formula & system & functional & remark & result \\
\hline
amorphous InGaZnO4 & O atom (bonded to 1 In, 1 Ga and 2 Zn; 2.69 Å from the defect) at an O vacancy with one H 2.3 Å away (charge -1; as H on metal; the missing O was bonded to 1 In and 2 Ga; the metals nearest to the vacant site are Ga at 1.5 Å, Zn at 1.6 Å, Zn at 2.3 Å, Ga at 2.5 Å and Ga at 3.0 Å) & r²SCAN & such values missed their lab check; a learned potential made the glass; metals trap two of the electrons, and in HSE06 such forms are almost never as stable as charge +1 & electric quadrupole coupling constant C_Q of the O-17 nucleus -2.34 MHz; η$_{Q}$ 0.36 \\
amorphous In-Ga oxide (In:Ga = 1:1) & O atom (bonded to 3 In and 1 Ga; 2.76 Å from the defect) at an O vacancy holding one H (charge -1; as H on metal; the missing O was bonded to 3 In and 1 Ga; nearest metals Ga at 1.7 Å, In at 2.0 Å, In at 2.4 Å, In at 2.7 Å and In at 2.9 Å) & LAK on r2SCAN geometries & such values missed their lab check; a learned potential made the glass; the structure isn't a minimum in HSE06; it may ionize in a larger cell; metals trap two of the electrons, and in HSE06 such forms are almost never as stable as charge +1 & electric quadrupole coupling constant C_Q of the O-17 nucleus 2.79 MHz \\
amorphous oxide of In and Zn in the atomic ratio 1:5 & O atom (bonded to 3 In and 1 Zn; 3.41 Å from the defect) at an O vacancy (charge +2; the missing O was bonded to 1 In and 3 Zn; nearest metals Zn at 2.4 Å, Zn at 2.5 Å, Zn at 2.7 Å, Zn at 3.1 Å and In at 3.1 Å) & HSE06 on r2SCAN geometries & such values missed their lab check; a learned potential made the glass; includes a lasting rearrangement of the glass & electric quadrupole coupling constant C_Q of the O-17 nucleus -3.11 MHz \\
amorphous oxide of In and Zn in the atomic ratio 1:2 & O atom (bonded to 1 In and 2 Zn; 2.59 Å from the defect) at interstitial H (charge -1; as H on metal; nearest metals In at 1.9 Å, Zn at 2.0 Å, In at 2.2 Å, In at 3.2 Å and In at 3.2 Å) & HSE06 on r2SCAN geometries & such values missed their lab check; a learned potential made the glass; usually not the lowest form at this charge & electric quadrupole coupling constant C_Q of the O-17 nucleus 3.62 MHz \\
In-Ga-Zn oxide (amorphous, 3:2:1 metal atomic ratio) & O atom (bonded to 4 In; to 3 In without the defect; 2.81 Å from the defect) at an O vacancy holding one H (charge -1; as H on metal; the missing O was bonded to 2 In, 1 Ga and 1 Zn; nearest metals Ga at 1.9 Å, Zn at 2.1 Å, In at 2.2 Å, In at 2.4 Å and In at 3.6 Å) & HSE06 on r2SCAN geometries & such values missed their lab check; a learned potential made the glass; it may ionize in a larger cell; metals trap two of the electrons, and in HSE06 such forms are almost never as stable as charge +1 & electric quadrupole coupling constant C_Q of the O-17 nucleus 3.62 MHz \\
amorphous In-Ga-Zn oxide (In:Ga:Zn = 1:3:6) & O atom (bonded to 1 Ga and 3 Zn; 3.00 Å from the defect) at an O vacancy holding one H (charge +1; as H on metal; the missing O was bonded to 1 Ga and 2 Zn; nearest metals Zn at 1.8 Å, Ga at 1.8 Å, Ga at 2.8 Å, Zn at 2.9 Å and Zn at 3.4 Å) & HSE06 on r2SCAN geometries & such values missed their lab check; a learned potential made the glass; the sign means little, as η is near 1 & electric quadrupole coupling constant C_Q of the O-17 nucleus -3.27 MHz \\
amorphous oxide of Ga and Zn in the atomic ratio 1:1 & O atom (bonded to 2 Ga and 2 Zn; 3.91 Å from the defect) at interstitial H (charge +1; as a hydroxyl; nearest metals Zn at 2.4 Å, Zn at 2.4 Å, Zn at 2.6 Å, Ga at 2.7 Å and Zn at 2.7 Å) & HSE06 on r2SCAN geometries & such values missed their lab check; a learned potential made the glass; includes a lasting rearrangement of the glass & electric quadrupole coupling constant C_Q of the O-17 nucleus -3.18 MHz \\
amorphous oxide of In and Ga in the atomic ratio 1:2 & O atom (bonded to 4 Ga; 3.28 Å from the defect) at interstitial H (charge -1; as a hydroxyl; nearest metals Ga at 2.4 Å, Ga at 2.4 Å, Ga at 2.5 Å, In at 2.6 Å and Ga at 3.1 Å) & HSE06 on r2SCAN geometries & such values missed their lab check; a learned potential made the glass; metals trap two of the electrons, and in HSE06 such forms are almost never as stable as charge +1; includes a lasting rearrangement of the glass & electric quadrupole coupling constant C_Q of the O-17 nucleus -3.08 MHz \\